Computed values

* C10H8I2N2Pd [C2/c]: r²SCAN+rVV10 number of electrons in occupied 2p states per N atom 3.4, occupied N 2p band centre relative to the VBM -5.61 eV, number of electrons in occupied 1s states per H atom 0.7, occupied H 1s band centre relative to the VBM -6.46 eV, number of electrons in occupied 4d states per Pd atom 8.9, occupied Pd 4d band centre relative to the VBM -1.95 eV
* ZnIr5Ti4 [P4/mmm]: r²SCAN Fermi-level density of states g(EF) in the presence of SOC 0.64 per eV per atom, atomisation energy per atom including spin-orbit effects 6.04 eV atom⁻¹
* NH4AgMoS4 [I-4]: r²SCAN+rVV10 electron mass m* in the basal (ab) plane 1.9 m_e, effective electron mass in the c direction 2.8 m_e
* BaNH [Cmcm]: r²SCAN energy separation between the two highest valence bands 0.00 eV
* ThGaKCl6 [P-31c]: r²SCAN+rVV10 average volume per atom 32.3 Å³/atom
* RbZrCl5 [C2/c]: r²SCAN+rVV10 Zr quadrupolar coupling magnitude 72.6 MHz, highest NQR transition frequency for Zr 21.5 MHz
* ZnZrY [Cmcm]: r²SCAN absorptive part of the interband relative permittivity at 3 eV 14, absorptive part of the interband relative permittivity at 5 eV 5.7
* Al4InAg3Sr2 [P-4m2]: r²SCAN Re(ε) at 633 nm -7.8, imaginary part of the dielectric constant at a wavelength of 633 nm 18
* Ti8PdCu3 [P4/mmm]: r²SCAN theoretical bandgap 0.00 eV
* Sn2Pd [I4_1/acd]: r²SCAN CIE L* 85, color coordinate a* -3, CIELAB b* -1, chroma in the CIE L*a*b* colour space 3
* ZrInAuTe3 [Cmcm]: r²SCAN+rVV10 Re(ε) at 633 nm 10, imaginary part of the dielectric constant at a wavelength of 633 nm 21
* La4AgIn [P4/mmm]: r²SCAN ⟨q_Bader⟩(La) 0.71 e, ⟨q_Bader⟩(Ag) -1.45 e, ⟨q_Bader⟩(In) -1.39 e
* Au2CaGe2 [I4/mmm]: r²SCAN spectral position of the reflectivity minimum 400 nm, reflectance at the dip 42 %
* anti-Th3P4-type Bi3Pr4: r²SCAN+rVV10 (remark: 4f levels left out) Fermi-level density of states g(EF) in the presence of SOC 0.88 per eV per atom
* CrMn2Se4 [P1]: r²SCAN theoretical bandgap 0.00 eV
* CuRhFe2 [I4/mmm]: r²SCAN magnetization M 1.72 μ_B/atom
* Co3Fe2Ca2C4 [Fmmm]: r²SCAN electric field gradient (EFG) Vzz at carbon nuclei 1.19 ×10²¹ V/m², C-site field-gradient asymmetry parameter 0.48
* PdZrAs2 [P4/nmm]: r²SCAN Pd–As nearest-neighbor distance 2.59 Å, shortest As–As bond length 2.74 Å, Zr–As nearest-neighbor distance 2.87 Å
* SnLaSe [P4/nmm]: r²SCAN+rVV10 CIE L* 64, color coordinate a* 4, CIELAB b* -3, chroma in the CIE L*a*b* colour space 6
* Mn2ThGe2 [I4/mmm]: r²SCAN volume-normalised absorption cross-section of a small spherical particle in water over 400–700 nm 13 μm²/μm³, volume-normalised absorption cross-section of a small spherical particle in water over 700–1350 nm 4.7 μm²/μm³
* Cu3Pt4Ni [I4/mmm]: r²SCAN Ni–Pt nearest-neighbor distance 2.62 Å, Pt–Cu nearest-neighbor distance 2.62 Å
* CrHfP [P-62m]: r²SCAN size of the spin moment per chromium atom with spin-orbit interaction included 2.21 μB, total spin magnetization with SOC 2.14 μB per formula unit
* ScCu2Zn9 [I41/amd]: r²SCAN absorptive part of the interband relative permittivity at 0.5 eV 89, absorptive part of the interband relative permittivity at 0.75 eV 65, absorptive part of the interband relative permittivity at 1 eV 48, absorptive part of the interband relative permittivity at 1.25 eV 35, absorptive part of the interband relative permittivity at 1.5 eV 30, absorptive part of the interband relative permittivity at 2 eV 26
* Ru3MgB4 [Cmcm]: r²SCAN number of electrons in occupied 4d states per Ru atom 7.2, mean energy of the filled ruthenium 4d states measured from the Fermi level -3.31 eV, number of electrons in occupied 2p states per B atom 2.4, mean energy of the filled boron 2p states measured from the Fermi level -4.53 eV